| Formula | Symmetry | Case | Method | Static ω_min in the supercell (SCPH, 300 K, r2SCAN+U-corrected MLIP) [1/cm] | Static ω of the softest unit-cell-doubling mode (SCPH, T = 300 K, ML potential corrected to r2SCAN+U) [1/cm] | SCPH-renormalized static frequency of the softest optical phonon at q = 0 and T = 300 K in an ML potential corrected to r2SCAN+U [1/cm] | SCPH anharmonicity parameter σ at T = 300 K with an r2SCAN+U-corrected interatomic potential | Anharmonicity score at 300 K, neglecting zero-point vibrations, from SCPH using a potential corrected to the r2SCAN+U level |
|---|---|---|---|---|---|---|---|---|
| CsFeO2 | Fd-3m | temperature: 300 | self-consistent phonons (a learned potential corrected by r2SCAN+U, on DFT's structure as the potential relaxed it when warm) | -63 | -63 | -59 | 0.42 | 0.48 |